Computed values

SiOCH model surface of methylated a-SiO2 (2.8 Si-CH3/nm², 1.4 OH/nm²), benzoic acid adsorbed, 1.45 nm² supercell by ωB97M-V//r²SCAN+rVV10 (remark: not checked against measurements; one patch of a glass that a learned potential made; the slab may have a lower form) -> molecular E_ads, negative for exothermic adsorption -0.91 eV